First-principles data

HSE06 predicts that Ag3LaGa2O6 [C2/m] (+2% uniaxial strain along [100], other dimensions held) has an electron effective mass of 0.40 mₑ.